Computed values

Within DFT-r2SCAN, a Si vacancy with added H near the interface of pseudomorphic Si0.75Ge0.25 on Si(001) (3.4 Å from interface 1 on the Si side) (remark: one site in one model; not checked against measurements) is found to have a binding energy (positive if bound) relative to interstitial H 6.8 Å into the Si (Fermi level at mid-gap of Si0.75Ge0.25) of 2.35 eV and a binding energy (positive if bound) relative to interstitial H 6.8 Å into the Si (Fermi level at the CBM of Si0.75Ge0.25) of 1.90 eV.